DFT results

According to GGA-PBE, trigonal AgAu₂In₃ intermetallic (P3m1) (remark: doubtful: it includes the strain energy of another functional's geometry) has an enthalpy of formation of 0.0 eV/atom.
According to r²SCAN, a sheet of As2Te3 (+4.8% biaxial strain in its plane) has a conduction-band effective mass of 0.13 m0.
At the LDA level, orthorhombic Nb₃MoRu₅Co₃ intermetallic (Pmm2) (+2% uniaxial strain along [001]) shows a V/N of 13 Å³/atom.
At the GGA-PBE level, trigonal VTi₂CN₂ (P3̄m1) (remark: doubtful) shows a ρ0 × λ (∥ c) of 11.27 10⁻¹⁶ Ω m².
According to HSE06@PBE, hexagonal MoSSe (P6₃mc) (+1.5% biaxial strain in the (0001) plane) has a calculated lowest direct band-gap energy E_dir of 1.906 eV.
According to GGA-PBE, orthorhombic niobium tungsten vanadium oxide NbWV₂O₈ (Cmm2) (-1.2% biaxial strain in the (100) plane) has a calculated energy gap of 0.0 eV.
At the LDA level, CuAu-ordered AlGaAs₂ (+1% biaxial strain in the (001) plane) shows a V/N of 23 Å³/atom.
At the GGA-PBE level, trigonal strontium calcium oxide Sr₂CaO₃ (P3̄m1) (+2.4% biaxial strain in the (0001) plane, other dimensions held) shows an ε(0) of 25.